orthorhombic IrS2 (Pnma) was studied in r2SCAN+SOC, where its valence-band spin splitting Δv equals 0.00 meV, its valence-band spin-splitting constant equals 0.00 eV Å, its energy separation of the spin-split conduction bands equals 0.00 meV and its conduction-band spin-splitting coefficient α equals 0.00 eV Å. cubic TaTl3Se4 (I-43m) was studied in r2SCAN+SOC, where its valence-band spin splitting Δv equals 23 meV, its valence-band spin-splitting constant equals 0.50 eV Å and its energy separation of the spin-split conduction bands equals 0.00 meV.